First-principles data

compound; symmetry; system; method; remark; result
gas-phase dissociative electron attachment e⁻ + InH3(OMe2) → InH2(OMe2) + H⁻; -; -; PBE0-D3(BJ)//ωB97X-D3(BJ); not checked against measurements; thermochemical threshold energy at 0 K 2.42 eV
interstitial-type H defect near the interface of an orthorhombic Hf0.5Zr0.5O2(100) layer on non-crystalline SiO2; -; 2.7 Å into the amorphous SiO2 from interface 2, bonded to 1 O at charge +1, bonded to 1 Si + 1 Zr at charge -1, Fermi level at the VBM of orthorhombic Hf0.5Zr0.5O2, against H2 molecules; DFT-r2SCAN; "one site in one model; not checked against measurements"; formation energy (charge 0) 2.24 eV
amorphous InGaZnO4 with a low mass density of 5.53 g cm⁻³; -; "O atom (bonded to 1 In, 1 Ga and 1 Zn; 3.29 Å from the defect) at an O vacancy holding two H (charge 0; as two H on metals; the missing O was bonded to 2 In and 1 Zn; nearest metals In at 2.0 Å, Zn at 2.1 Å, In at 2.1 Å, Zn at 3.6 Å and Zn at 3.6 Å)"; LAK on r²SCAN geometries; "such values missed their lab check; a learned potential made the glass"; quadrupole coupling C_Q of ¹⁷O 4.98 MHz
reaction (Cp)* → cyclo[CCHCHCHCH]* + H* on Si-terminated C54-TiSi2(111); -; -; rev-vdW-DF2; "this method missed its lab check; the surface itself rearranges"; activation barrier from the adsorbed reactant 1.07 eV
Si(001)-(2×1):Cl surface, apart from the reacting sites; -; reaction GeH3CH3(g) → GeH2CH3* + H* (dissociative adsorption) at the two atoms of one dimer (bare Si and bare Si), lateral cell area of 2.36 nm²; HSE06-D3(BJ)//r²SCAN+rVV10 with a ωB97M-V cluster correction; not checked against measurements; "adsorption energy before reaction (negative if bound) -0.89 eV; reaction energy (from the separated reactants to the product) -2.73 eV"
NH3-assisted hydrolysis of the Si–N bond in the silicon nitride cluster model Si(NH2)2F-NHSiH3 in aqueous solution; -; associative alternative to the lowest reaction path identified, at 1 M etchant with 3 more explicit waters; r²SCAN-D4/SMD//B3LYP-D4; "this method missed its lab check; ωB97M-V's Si-N barriers are far below those from measured etch rates"; Gibbs energy barrier at 25 °C (largest rise from the reactants or any minimum reached first) 50.5 kJ/mol
F at the Σ5 (001) twist grain boundary in fcc Rh; -; areal solute density 1/0.72 nm⁻²; RPBE; only its sign in r2SCAN was checked against measurements; Rice-Wang change in the work of separation per solute atom (negative if embrittling) (solute left where the cleavage finds it) -2.11 eV
hydroxylated m-ZrO2(-111) at a bridging OH coverage of 4.5 nm⁻²; -; "C atom (in C9H24HfN3; bonded to 3 H and N; one of 3 alike) of the adsorbed product of the step O-H* + Hf(NEtMe)4 → O-Hf(NEtMe)3* + HNEtMe, θ = 0.75 nm⁻²"; r²SCAN ΔSCF on r²SCAN+rVV10 geometries; "its lab check passed, but had no case like this; the product may have lower forms"; core-level C 1s binding energy (from the vacuum level of the adsorbate-free surface, calibrated to one measured line) 290.27 eV
a-SiO2 with a surface OH coverage of 4.1 per nm²; -; reaction O-H* + SiMe2(nBu)(NMe2) → O-SiMe2(nBu)* + HNMe2 (SiMe2(nBu)(NMe2) = butyl(dimethylamino)dimethylsilane), surface cell area 1.45 nm², p = 10 Pa; transition-state theory on ωB97M-V//r²SCAN+rVV10; "r2SCAN+rVV10 missed its lab check on sticking probabilities; one patch of a glass that a learned potential made; the slab has a lower form; with estimated vibrations"; "Arrhenius activation energy of the reaction from the adsorbed state (250 °C) 0.60 eV; log10 of the rate constant of the reaction from the adsorbed state in s⁻¹ (250 °C) 6.1; log10 of the reverse rate constant in s⁻¹ (250 °C) 6.4; log10 of the reaction probability per collision (250 °C) -2.9"
reaction Ru(acac)* → Ru* + acac* on Ru(0001); -; acac: acetylacetonate; rev-vdW-DF2; -; "Ru-O distance in the transition state (breaking bond) 2.18 Å; magnitude of the transition state's imaginary frequency (rigid slab) 147 cm-1; net Bader charge on the adsorbate in the transition state -0.68 e; zero-point correction to the forward barrier -0.08 eV"
HfO2:Pr (12.5 cat%) in the monoclinic P21/c phase with compensating V_O on 3.12% of sites; -; fully relaxed Hf28Pr4O62 supercell, one special quasi-random structure; r²SCAN+rVV10; -; "effective coordination number of Pr 6.6; mean bond length of Pr 2.365 Å; effective coordination number of Hf 6.5; mean bond length of Hf 2.123 Å; effective coordination number of O 3.3; mean bond length of O 2.137 Å"
β-Si3N4(0001) substrate with reactive-site densities of 6.0 NH2/nm² and 6.0 NH/nm²; -; reaction N-H* + HfCp(NMe2)3 → N-Hf(NMe2)3* + CpH (first ligand exchange), lateral cell area of 1.50 nm²; HSE06-D3(BJ)//r²SCAN+rVV10; not checked against measurements; "adsorption energy before reaction (negative if bound) -0.86 eV; reaction energy (from the separated reactants to the separated products) 0.17 eV; reaction energy (from the separated reactants to the separated products, at the best site found) 0.09 eV; reaction energy (from the separated reactants to the adsorbed products, before desorption) -0.26 eV; desorption energy of the gaseous product 0.43 eV"
B-Nb2O5; C2/c, #15; gallium incorporated on the niobium sublattice (Ga_Nb); DFT-HSE06; "a charge may not be stable; the host's gap is unsure"; "transition level above valence band (0/-1) 1.12 eV; transition level below conduction band (0/-1) 3.05 eV; transition level above valence band (-1/-2) 1.32 eV; transition level below conduction band (-1/-2) 2.85 eV"
reaction Mo(s) + MoO2Br2(g) → MoBr2(s) + MoO2(s); -; -; r²SCAN+rVV10//rev-vdW-DF2; this method missed its lab check, putting depositions too far uphill; "electronic reaction energy -2.97 eV; reaction free energy with each gas at 1 bar (200 °C) -1.77 eV; reaction free energy with each gas at 1 bar (300 °C) -1.53 eV; reaction free energy with each gas at 1 bar (400 °C) -1.30 eV"
an adatom of O on free-standing monolayer SnO; -; -; r²SCAN+rVV10; "one charge is never the lowest in HSE06 (negative U); such values missed their lab check"; "transition level above valence band (+2/+1) 0.09 eV; transition level below conduction band (+2/+1) 3.33 eV; transition level relative to the vacuum level (+2/+1) -5.76 eV; transition level above valence band (+1/0) 0.24 eV; transition level below conduction band (+1/0) 3.17 eV; transition level relative to the vacuum level (+1/0) -5.61 eV"
individual Mo atom on a free-standing 1H-TaS2 monolayer in which O occupies one S site of the upper S plane; -; -; r²SCAN+rVV10 on rev-vdW-DF2 geometries; "this method missed its lab check; noisy, as this method makes the sheet falsely magnetic"; "binding energy (at its deepest site, against the free atom, positive if bound) 4.74 eV; energy relative to the free atom (at the transition state for passing through) -1.69 eV; energy relative to an adatom on the pristine sheet (at its deepest site) -0.93 eV; energy relative to an adatom on the pristine sheet (at the transition state for passing through) 2.12 eV"